- InAgKCl6 (space group C2), (100) facet, 13.8-Å-thick slab: PBEsol vacuum work function 6.40 eV
- In6Ni3Pd (space group P3m1): r2SCAN DOS near EF (about ±0.4 eV) 0.318 states/eV per atom
- Al2Pd (space group Fm-3m), zirconium substituting for aluminum, 1 out of 16: r²SCAN-L DOS near EF (about ±0.4 eV) 0.446 states/eV per atom
- Cr3TiC2Si2 (space group P3m1), nitrogen substituting for carbon (next to 3 Cr and 3 Ti), 1 out of 8: PBEsol a-axis length 2.892 Å, c 11.94 Å, average distance from the dopant site to its 6 nearest neighbors 2.000 Å, volume change per atom -0.225 %
- HgK2Cs2As2 (space group R-3m), neutral mercury-on-arsenic antisite defect, relative to the pure elements, supercell of 28 atoms: r²SCAN+rVV10 E_form 2.01 eV
- CrB-type ScSi, beryllium substituting for silicon, Be doping level: 3.12%: HSE06 DOS near EF (about ±0.4 eV) 0.397 states/eV per atom
- CoInSb (space group F-43m), iridium substituting for cobalt, 1 out of 8: HSE06 energy of substitution -1.20 eV
- CoCr2Ge (space group F-43m): r2SCAN (remark: doubtful) reflectance R at λ = 589 nm 46.89 %, real refractive index (589 nm) 4.588, Im(ñ) at 589 nm 1.824, real refractive index (193 nm) 2.011, Im(ñ) at 193 nm 2.313
- Rh7Ge (space group Pmm2): r²SCAN+rVV10 DOS near EF (about ±0.4 eV) 1.252 states/eV per atom
- Ga2Ru3Mg3B (space group P-62m), neutral magnesium-on-ruthenium antisite defect, 27-atom supercell: rMS-RPBEl DOS near EF (about ±0.4 eV) 0.365 states/eV per atom
- RhPtLaGe2, (100)-oriented film, thickness ≈ 8 Å, indices referred to the ordered cell, Ni substituted for the outermost Pt: r2SCAN DOS near EF (about ±0.2 eV) 0.641 states/eV per atom
- TlRbC2O6 (space group R-3): HSE06 theoretical largest gap near EF 3.450 eV, theoretical E_gap (HOMO-LUMO) 3.450 eV
- Ta2RuPt (space group C2/m): PET-OMat-S (machine-learned potential) cell volume per atom 16.3 Å³/atom
- Pt4VS3Se7 (space group Cm), nanosheet, 1 ML: rVV10 (remark: doubtful) VBM depth below vacuum 5.14 eV
- DyTaO4 (space group P2/c), (010) surface, 10.9 Å film: PBEsol (remark: not the ground state) theoretical energy gap 0.00 eV
- Sn2Sc6O (space group Fm-3m): MACE-MPA-0 (machine-learned potential) bulk modulus 82 GPa
- Ru3GdB2 (space group P6/mmm), aluminum substituting for boron, 1 out of 12: r2SCAN DOS near EF (about ±0.4 eV) 0.631 states/eV per atom, spin polarization P close to the Fermi level 20.91 %, total spin moment ms of the cell 38.36 Bohr magnetons, maximum site-projected spin moment 7.205 Bohr magnetons
- SrGeF6 (space group Immm): PBEsol cell volume per atom 18.6 Å³/atom
- In6P2AsSb3 (space group Pmm2): r2SCAN theoretical E_gap (HOMO-LUMO) 0.048 eV
- monoclinic ZrO2 (space group P2_1/c), gallium substituting for zirconium, 1 out of 8: PBEsol (remark: doubtful) total spin moment ms of the cell 0.646 Bohr magnetons, maximum site-projected spin moment 0.165 Bohr magnetons
- 1T-TaS2, yttrium substituting for tantalum, 1 out of 9: r²SCAN+rVV10 a-axis length 3.440 Å, c 5.929 Å, average distance from the dopant site to its 6 nearest neighbors 2.639 Å, volume change per atom 4.085 %
- Sn3InAg12 (space group P4/mmm), neutral interstitial tin, relative to the pure elements, supercell of 32 atoms: PBEsol (remark: doubtful) E_form 2.95 eV
- InLaSr (space group P6_3/mmc), (11-20) facet, 11.2-Å-thick slab: mBEEF theoretical energy gap 0.00 eV
- SrPt2GaAl (space group I-4m2), Cu substituting for Pt, 1 in 10: HSE06 energy of substitution 1.89 eV